{"compound": "Ti3Cu2O", "space_group": "P4132", "system": "(211) surface", "method": "r²SCAN", "E_surf [J/m2]": 2.04}
{"compound": "Ag12Mg5PdSi6Se24", "space_group": "C2", "method": "HSEsol", "bandgap calculated with spin–orbit coupling (SOC) [eV]": 0.74, "ρ_calc [g cm⁻³]": 5.10, "E_hull (compound itself excluded from the hull) [meV atom⁻¹]": 50}
{"compound": "Mg2Co2NiSi", "space_group": "Cmcm, No. 63", "method": "GGA-PBEsol", "atomic volume [Å^3/atom]": 12.7}
{"compound": "Mg10(CN2)9BrCl", "space_group": "P3m1, No. 156", "method": "r2SCAN+rVV10", "exfoliation energy per unit area [meV/Å^2]": 16.2}
{"compound": "BaB2C5H2", "space_group": "C2/m", "method": "r²SCAN", "total magnetic moment per atom [μB/atom]": 0.00}
{"compound": "Ti4Ag2SiC2", "space_group": "P63/mmc", "method": "r²SCAN", "atomic volume [Å^3/atom]": 13.9}
{"compound": "Al8CO4N4", "space_group": "P3, No. 143", "method": "r²SCAN", "ρ_calc [g cm⁻³]": 3.05, "E_hull (compound itself excluded from the hull) [meV atom⁻¹]": 44, "cohesive energy E_c [eV/atom]": 6.00}
{"compound": "UHf3C4(021) surface", "space_group": "Cmmm, No. 65", "method": "RPBE", "E_ads(N) from RPBE [eV]": -0.71}
{"compound": "Th2SnO5", "space_group": "P4/nmm, No. 129", "method": "r²SCAN", "theoretical band gap E_g [eV]": 2.32}
{"compound": "Mg2In12Sn10PTe23", "space_group": "Imm2, No. 44", "method": "r2SCAN+rVV10", "atomic volume [Å^3/atom]": 29.9}
{"compound": "Zr3SnN2", "space_group": "P6_3/mmc, No. 194", "method": "r²SCAN", "ρ_calc [g cm⁻³]": 7.54, "cohesive energy E_c [eV/atom]": 6.44, "DOS at the Fermi level [per eV per atom]": 0.287}
{"compound": "ThCu2P2", "space_group": "P-3m1, No. 164", "method": "HSE", "theoretical band gap E_g [eV]": 0.35}